First-principles data

In<sub>2</sub>ZrS<sub>4</sub>Cl<sub>2</sub> (P-3m1)
functional: derived from a calculation of effective masses (r²SCAN on HSE06+D3's structure, without spin-orbit coupling)
average intralayer effective mass of electrons at the r²SCAN level: 0.58 m_0

mercury indium selenide (C2/m)
functional: derived from a calculation of effective masses (r²SCAN on HSE06+D3's structure, without spin-orbit coupling)
average intralayer effective mass of electrons at the r²SCAN level: 0.10 m_0

InTeI (Cmc2<sub>1</sub>)
functional: derived from a calculation of effective masses (r²SCAN on HSE06+D3's structure, without spin-orbit coupling)
average intralayer effective mass of electrons at the r²SCAN level: 0.18 m_0

zinc indium selenide (P6<sub>3</sub>mc)
functional: derived from a calculation of effective masses (r²SCAN on HSE06+D3's structure, without spin-orbit coupling)
average intralayer effective mass of electrons at the r²SCAN level: 0.11 m_0

TaNbO4Br2 (Pm)
functional: derived from a calculation of effective masses (r²SCAN on HSE06+D3's structure, without spin-orbit coupling)
average intralayer effective mass of electrons at the r²SCAN level: 0.47 m_0